r2SCAN meta-GGA predicts that Nb₂Al₃Pt₃ (Pmmm, #47) (superlattice period 1 + 1) has an average distance from Pt to its 12 nearest neighbors of 2.806 angstrom.